compound, symmetry, system, functional, adsorption energy of H by RPBE [eV]
Pd5S2, C2/c, (100) facet, RPBE, -0.09